According to r2SCAN+rVV10, polar orthorhombic (Pca21) Hf0.5Zr0.5O2 (clamped to the polar phase's (101) plane at +3% biaxial strain, in its own lowest orientation, one quasi-random Hf16Zr16O64 cell) (remark: not checked against measurements) has a smallest of the three pseudocubic lattice parameters of 5.074 Å, a bpc (apc ≤ bpc ≤ cpc) of 5.191 Å and a pseudocubic long-axis length of 5.272 Å.

According to r2SCAN ΔSCF on HSE06 geometries, an O atom (bonded to 1 Si at 1.64 Å and 1 Hf at 2.07 Å with an angle of 136°; 4.1 Å from the defect's centre; 0.9 Å into the amorphous HfO2 from the interface) at a Si dangling bond (backed by two Si and one O) with added OH (charge 0; 0.4 Å into the amorphous HfO2 from the interface) in a stack of HfO2 layer on the (001) surface of silicon (remark: atoms' shifts narrowly missed their lab check; one small model of the interface) has an O 1s binding energy shift with respect to the same atom without the defect of -0.38 eV.

At the r2SCAN+rVV10 level, a free-standing (101) film of 5 cation layers cut from tetragonal (P42/nmc) Hf0.5Zr0.5O2 (indexed on a 3.6 × 3.6 × 5.2 Å cell, Hf and Zr in alternate planes, with 3 NH3 taken up on each face per 45 Å² cell) (remark: not checked against measurements; the bare film is only metastable; it may have no barrier to the lower form; sensitive to the arrangement of H; only metastable) shows a shift in bulk-based ionization potential from the bare-slab value (averaged over both surfaces) of -2.46 eV.

According to r2SCAN meta-GGA, a Zn atom (bonded to 3 O; to 4 O without the defect; 1.94 Å from the defect) at an O vacancy (charge 0; the missing O was bonded to 1 In and 3 Zn; nearest metals In at 1.4 Å, Zn at 1.9 Å, Zn at 2.0 Å, Zn at 2.2 Å and Zn at 3.2 Å) in non-crystalline In–Ga–Zn oxide with [In]:[Ga]:[Zn] = 2:1:3 (remark: not checked against measurements; a learned potential made the glass; with the core hole its sign may differ) has an initial-state Zn 1s binding energy relative to the average for zinc in the defect-free film of 0.37 eV and an initial-state zinc 1s core-electron binding energy minus that of the same atom without the defect of 0.79 eV.